Simulation summary

We ran BLYP on Cl substituting for O (site 1 of 3) in YGaO3 (C2/c) (1 in 24) and found that its net μ$_{spin}$ per cell is 1 Bohr magnetons and its maximum local spin moment is 0.237 Bohr magnetons.
When neutral interstitial I in cesium lithium chromium iodide (Cs$_{2}$LiCrI$_{6}$) (P$\bar{3}$m1, no. 164) (30-atom cell) is calculated with r²SCAN, the net μ$_{spin}$ per cell is 10 Bohr magnetons and the maximum local spin moment is 3.210 Bohr magnetons.
When a (101) film of Ta-Au compound TaAu (about 12 Å thick ({111} on the underlying cubic axes), with Zr for the outermost Ta) is calculated with HISS, the DOS within ~0.2 eV of E$_{F}$ is 0.519 states/eV per atom.
We ran BEEF-vdW on Li on the Hg site (site 4 of 4) in Hg$_{7}$STe$_{6}$ (I$\bar{4}$m2, no. 119) (1 in 14) and found that its calculated gap between the highest occupied and lowest unoccupied levels is 0.000 eV.
When indium gold bismuth antimonide (In$_{3}$Au$_{6}$Bi$_{2}$Sb) (Cm, no. 8) is calculated with r²SCAN, the crystallographic density D$_{x}$ is 11.89 g/cc, the nearest-neighbor distance averaged over all atoms is 2.820 Å, the lattice constant a is 7.167 Å, the unit-cell parameter b is 12.33 Å, the lattice parameter c is 6.969 Å and the β (conventional cell) is 110.4 degrees.
When LaScNiS3 (P21/m) is calculated with GGA-PBEsol, the formation energy is -1.79 eV per atom.
We ran r²SCAN on a neutral In vacancy (site 4 of 6) in In3NP2 (Cm) (36-atom cell) and found that its largest atomic shift in the host crystal is 2.406 Å.
We ran r²SCAN+SOC on Au on the Pt site (site 1 of 2) in Ni3Ti-type Pt$_{3}$Ti (2.78% Au) and found that its DOS within ~0.4 eV of E$_{F}$ is 0.523 states/eV per atom.
We ran r²SCAN+D3(BJ) on Ta on the Se site in AgAlO$_{8}$Se$_{2}$ (C2/m, no. 12) (1 in 8) and found that its calculated maximum gap around the Fermi energy is 2.237 eV and its calculated gap between the highest occupied and lowest unoccupied levels is 0.000 eV.
We ran GGA-PBEsol on Co on the Rh site in W-Rh compound WRh$_{3}$ (P6$_{3}$/mmc, no. 194) (1 in 18) (remark: doubtful) and found that its net μ$_{spin}$ per cell is 0.342 Bohr magnetons and its maximum local spin moment is 0.249 Bohr magnetons.
We ran HISS+SOC on the (1 1 0) face of Mg-Rh-Au compound Mg$_{2}$RhAu (P4/mmm, no. 123) (9.1 Å film) (remark: doubtful: it includes the strain energy of another functional's geometry) and found that its surface energy per unit area is 1.30 J/m².
When La on the Ca site in calcium-intercalated graphite (C$_{6}$Ca) (1 in 8) is calculated with HSE (remark: doubtful), the substitution energy is -0.58 eV.